At the BEEF-vdW on rescaled rev-vdW-DF2 geometries level, a layer of O atoms adsorbed on the (011) surface of PtSi terminated by Si (b<a<c, O areal density 5.1 nm⁻²) (remark: the same calculation in rev-vdW-DF2 missed its lab check on pure metals; the layer reconstructs the surface, and other reconstructions may be lower) shows a mean adsorption energy per O atom (O taken from gaseous H2O minus H2, negative if exothermic) of -1.07 eV.